When CuCdAlS3 (space group Cm) is calculated with PBEsol, the m_e* is 0.16 mₑ.
When SrBaO4 (space group C2/m) is calculated with r2SCAN, the m_e* is 0.59 mₑ.
We ran HLE17 on triclinic Ag2 Al1 As1 S4 (space group P1) and found that its m_e* is 0.77 mₑ.
When monoclinic At3 Ca2 P3 Sr4 (space group C2/m) is calculated with PBEsol (remark: doubtful), the m_e* is 0.44 mₑ.
We ran HSE03 on SbSAt (space group P21/m) and found that its m_e* is 0.24 mₑ.
When rhombohedral ordered Mg₀.₇₅Zn₀.₂₅Se (space group R3̄m) is calculated with r2SCAN, the m_e* is 0.28 mₑ.
When monoclinic ordered AgInS₁.₅Se₀.₅ (space group C2) is calculated with MS0, the m_e* is 0.11 mₑ.
We ran LAK on monoclinic ordered Mg₀.₂₅Cd₀.₅Hg₀.₂₅S₀.₂₅Se₀.₇₅ (space group Pm) and found that its m_e* is 0.13 mₑ.
When monoclinic B2 Ba1 Ca1 O6 Sr1 (space group Cm) is calculated with PBEsol, the m_e* is 0.60 mₑ.
When NaLi2F3 (space group I4/mmm) is calculated with r2SCAN, the m_e* is 0.64 mₑ.
When rhombohedral ordered PbS₀.₄Se₀.₆ (space group R3m) is calculated with HSE06, the m_e* is 0.43 mₑ.
When trirutile ZnTa₂O₆ is calculated with r2SCAN (remark: doubtful), the m_e* is 1.45 mₑ.
When monoclinic In1 Sc3 Se6 Tl2 (space group C2/m) is calculated with r2SCAN (remark: doubtful), the m_e* is 0.84 mₑ.
We ran PBEsol on MgBe2Se3 (space group Cc) and found that its m_e* is 0.38 mₑ.
We ran r2SCAN on Pb2Zn2SSe3 (space group Pm) (remark: doubtful: it relaxed to a cell whose proportions differ from the given one's by over 8%) and found that its m_e* is 0.29 mₑ.
We ran r²SCAN+SOC on trigonal I6 Sn1 Tl1 Y1 (space group P312) (remark: doubtful) and found that its m_e* is 0.75 mₑ.
When rhombohedral Cd1 Cl1 Li1 Se1 (space group R3m) is calculated with PBEsol, the m_e* is 0.18 mₑ.
When cubic perovskite CsHgF₃ (space group Pm3̄m) (under biaxial strain of -3.6% in the (111) plane, other dimensions fixed) is calculated with LDA (VWN), the m_e* is 0.32 mₑ.
When rhombohedral Bi1 Br6 Li2 Rb1 (space group R3̄) is calculated with r²SCAN+D4, the m_e* is 0.88 mₑ.
When rhombohedral ordered Hg₀.₅Cd₀.₅S₀.₅Se₀.₅ (space group R3m) is calculated with mBJ, the m_e* is 0.13 mₑ.
When tetragonal Ag2 O4 U1 (space group I4/mmm) is calculated with HSE06, the m_e* is 0.54 mₑ.
We ran r²SCAN+rVV10 on monoclinic ordered Na₀.₅Li₁.₅BeTe₀.₅S₁.₅ (space group Cm) and found that its m_e* is 0.76 mₑ.
We ran SG4 on monoclinic Ba8 O1 P4 S1 (space group C2/m) (remark: doubtful) and found that its m_e* is 0.48 mₑ.
When monoclinic Al1 Sc1 Te3 (space group P2₁/m) is calculated with LDA, the m_e* is 0.71 mₑ.